First-principles data

Task: estimate the r²SCAN result for BaPtGa (P213).
Answer: wavelength of the reflectance dip 660 nm and reflectance at the dip 36 %

Q: What does r²SCAN give for Sc4GaC2As (P-6m2)?
A: The ratio of absorption cross-section to particle volume for a small sphere suspended in water at wavelengths of 400 to 700 nm is 24 μm²/μm³ and the ratio of absorption cross-section to particle volume for a small sphere suspended in water at wavelengths of 700 to 1350 nm is 5.8 μm²/μm³.

Q: What does r²SCAN give for In2Pt9Y (P4/mmm)?
A: The modulus of rigidity (G) is 71.0 GPa, the Young's modulus of elasticity is 191 GPa, the Poisson's ratio σ is 0.35, the density is 17.4 g/cm³, the hydrostatic bulk modulus is 207 GPa and the universal anisotropy factor AU is 0.29.

Q: What does r²SCAN give for TaFeKS3 (P2_1/m)?
A: The Fe spin moment magnitude (with SOC) is 2.61 μ_B and the Ta spin moment magnitude (with SOC) is 0.38 μ_B.

Q: What does r²SCAN give for MgHf5Pd6 (Immm)?
A: The ωp is 3.67 eV, the root-mean-square Fermi velocity is 3.55 ×10⁵ m/s, the product of resistivity and mean free path is 14.4 ×10⁻¹⁶ Ω m², the ωp,min is 2.73 eV, the maximum plasma frequency is 4.33 eV and the ρλ product along the best axis is 11.0 ×10⁻¹⁶ Ω m².

Q: What does HSE give for CuC10N4H4S4Cl2 (P-1)?
A: The calculated smallest direct gap is 1.45 eV.

Task: estimate the HSE result for ScCdF5 (C2/c).
Answer: calculated VBM–CBM gap 7.22 eV

Task: estimate the r²SCAN result for Sn4ZnRh (I4/mcm).
Answer: bandwidth of hyperbolic dispersion 0.00 eV and average interband ε₂ between 800 and 2500 nm 48

Q: What does r²SCAN+rVV10 give for PdMgSrBa (R3m)?
A: The unsigned quadrupole coupling constant (QCC) of Sr is 3.77 MHz, the max. NQR freq. (Sr) is 0.629 MHz, the Vzz(Mg) is 1.94 ×10²¹ V/m², the (Vxx − Vyy)/Vzz at the Mg site is 0.00, the unsigned quadrupole coupling constant (QCC) of Mg is 9.35 MHz and the max. NQR freq. (Mg) is 2.80 MHz.

Task: estimate the r²SCAN+rVV10 result for K2ThI2Br4 (I4/mmm).
Answer: unsigned quadrupole coupling constant (QCC) of Th 1489 MHz, max. NQR freq. (Th) 447 MHz, Vzz(I) 2.59 ×10²¹ V/m², (Vxx − Vyy)/Vzz at the I site 0.00, unsigned quadrupole coupling constant (QCC) of I 43.1 MHz and max. NQR freq. (I) 12.9 MHz

Q: What does r²SCAN give for Rh2SrBaN2 (P-4m2)?
A: The minimum Rh–N interatomic distance is 1.89 Å, the minimum Sr–N interatomic distance is 2.69 Å and the minimum Ba–N interatomic distance is 2.88 Å.

Q: What does r²SCAN with spin–orbit coupling give for Cs4Ge3Br10 (I4/mmm)?
A: The spin-orbit-induced spin splitting in the valence band is 0.00 meV, the valence-band spin-splitting coefficient α is 0.00 eV Å, the SOC-induced conduction-band spin splitting is 0.00 meV and the k-linear conduction-band spin-splitting coefficient is 0.00 eV Å.

Task: estimate the r²SCAN+rVV10 result for Se2F (P1).
Answer: energy separation between the two highest valence bands 1.74 eV

Q: What does r²SCAN give for Hf2CuGa2 (C2/m)?
A: The N(EF) with SOC is 0.34 per eV per atom.

Task: estimate the r²SCAN result for Nb2Y2Ge2C (I4/mmm).
Answer: ωp 3.08 eV, root-mean-square Fermi velocity 3.69 ×10⁵ m/s, product of resistivity and mean free path 21.0 ×10⁻¹⁶ Ω m², ωp,min 3.04 eV, maximum plasma frequency 3.10 eV and ρλ product along the best axis 19.6 ×10⁻¹⁶ Ω m²

Q: What does r²SCAN give for GaMg3Ca4 (P4/mmm)?
A: The average volume of calcium atoms by Bader partitioning is 17.4 Å3, the average volume of magnesium atoms by Bader partitioning is 41.5 Å3 and the average volume of gallium atoms by Bader partitioning is 40.4 Å3.